When the gas-phase reaction B(nPr)Cl2 → BHCl2 + propene is calculated with transition-state theory on r2SCAN-D4//PBE0-D3(BJ) (remark: not checked against measurements), the log10 of the high-pressure-limit rate constant in s⁻¹ at 200 °C is -4.1, the log10 of the high-pressure-limit rate constant in s⁻¹ at 300 °C is -1.1 and the log10 of the high-pressure-limit rate constant in s⁻¹ at 400 °C is 1.0.
We ran transition-state theory on CCSD(T)//PBE0-D3(BJ) on the gas-phase reaction SnCl3(NHMe) → SnHCl3 + HN=CH2 (remark: not checked against measurements) and found that its log10 of the high-pressure-limit rate constant in s⁻¹ at 200 °C is -16.3, its log10 of the high-pressure-limit rate constant in s⁻¹ at 300 °C is -11.2 and its log10 of the high-pressure-limit rate constant in s⁻¹ at 400 °C is -7.6.